First-principles data

*SiClN(CH3)2 → *SiN(CH3)2 + *Cl on t-WSi2(112) (tetragonal phase, Si-terminated) | rev-vdW-DF2 | silicon-chlorine distance in the activated complex (bond being broken): 2.32 angstrom | absolute value of the transition-state imaginary frequency, frozen slab: 99 1/cm | net Bader charge of the adsorbate at the transition state: -0.59 e | zero-point vibrational energy correction to the forward reaction barrier: -0.03 eV